Simulation summary

r2SCAN meta-GGA predicts that BaSiTeO6 (P312) has an electronic contribution to the dielectric constant from r2SCAN of 3.15.
r2SCAN meta-GGA gives Sr3Al3N5 (P-1) an electronic contribution to the dielectric constant from r2SCAN of 4.89.
r2SCAN meta-GGA gives Ba2AgScO4 (P4/mmm) an electronic contribution to the dielectric constant from r2SCAN of 4.48.
r2SCAN meta-GGA gives ordered In0.25Al0.75P (P-43m) an electronic contribution to the dielectric constant from r2SCAN of 7.85.
r2SCAN meta-GGA predicts that zircon-type praseodymium orthovanadate has an electronic contribution to the dielectric constant from r2SCAN of 3.89.
r2SCAN meta-GGA gives Zn2AlO2N (Cmc2_1) an electronic contribution to the dielectric constant from r2SCAN of 4.13.
r2SCAN meta-GGA gives AgCd2AlTe4 (I-4) an electronic contribution to the dielectric constant from r2SCAN of 7.59.
r2SCAN meta-GGA predicts that beta-selenium dioxide has an electronic contribution to the dielectric constant from r2SCAN of 3.98.
r2SCAN meta-GGA predicts that DyAsO4 (I41/amd) has an electronic contribution to the dielectric constant from r2SCAN of 3.34.
r2SCAN meta-GGA gives TlY3O6 (R-3) an electronic contribution to the dielectric constant from r2SCAN of 4.16.
r2SCAN meta-GGA predicts that Ba4Nb2O9 (P63/m) has an electronic contribution to the dielectric constant from r2SCAN of 3.76.
r2SCAN meta-GGA gives LiYS2 (R-3m) an electronic contribution to the dielectric constant from r2SCAN of 5.30.
r2SCAN meta-GGA gives AgC2O2 (P2_1/c) an electronic contribution to the dielectric constant from r2SCAN of 4.25.
r2SCAN meta-GGA predicts that ordered CdTe0.25S0.75 (I-42m) has an electronic contribution to the dielectric constant from r2SCAN of 6.08.
r2SCAN meta-GGA gives AlSbO3 (R-3) an electronic contribution to the dielectric constant from r2SCAN of 3.66.
r2SCAN meta-GGA predicts that Cu2MgIn2S5 (Cm) has an electronic contribution to the dielectric constant from r2SCAN of 7.29.
r2SCAN meta-GGA predicts that ZnBeSi2N4 (I-4) has an electronic contribution to the dielectric constant from r2SCAN of 4.61.
r2SCAN meta-GGA predicts that CuPO4 (C2/c) has an electronic contribution to the dielectric constant from r2SCAN of 5.57.
r2SCAN meta-GGA predicts that InAl2N3 (Cmc2_1) has an electronic contribution to the dielectric constant from r2SCAN of 5.06.
r2SCAN meta-GGA gives RbCu2TaTe4 (Ama2) an electronic contribution to the dielectric constant from r2SCAN of 6.90.
r2SCAN meta-GGA predicts that AgMgGaTe3 (Cm) has an electronic contribution to the dielectric constant from r2SCAN of 7.96.
r2SCAN meta-GGA predicts that AgCuCdSiSe4 (I-4) has an electronic contribution to the dielectric constant from r2SCAN of 8.09.
r2SCAN meta-GGA gives PbGe4O9 (lead tetragermanate) (C2) an electronic contribution to the dielectric constant from r2SCAN of 3.69.
r2SCAN meta-GGA gives Lu2ZrO5 (C2/m) an electronic contribution to the dielectric constant from r2SCAN of 4.22.
r2SCAN meta-GGA predicts that ZnSc2S4 (Fd-3m) has an electronic contribution to the dielectric constant from r2SCAN of 6.79.
r2SCAN meta-GGA predicts that MgZn2S3 (Cc) has an electronic contribution to the dielectric constant from r2SCAN of 4.80.
r2SCAN meta-GGA gives BiAlTeCl4 (I-4) an electronic contribution to the dielectric constant from r2SCAN of 3.77.
r2SCAN meta-GGA predicts that In3GaO6 (Ia-3) has an electronic contribution to the dielectric constant from r2SCAN of 4.26.
r2SCAN meta-GGA predicts that TmYO3 (C2) has an electronic contribution to the dielectric constant from r2SCAN of 3.74.
r2SCAN meta-GGA gives Ba2P2Se6 (barium hexaselenohypodiphosphate) (P2_1/c) an electronic contribution to the dielectric constant from r2SCAN of 5.41.
r2SCAN meta-GGA gives KBi5S8 (Cm) an electronic contribution to the dielectric constant from r2SCAN of 9.15.
r2SCAN meta-GGA predicts that VBO4 (C222_1) has an electronic contribution to the dielectric constant from r2SCAN of 3.47.